Computed values

With r²SCAN+U, we obtain for NaNpW2O8 (I-4) a mean atomic volume of 13.5 A^3/atom.